DFT results

When M'-yttrium tantalate(010) surface [No. 13] (slab thickness = 11.1 Å) is calculated with PBE, the ionization energy is 7.54 eV.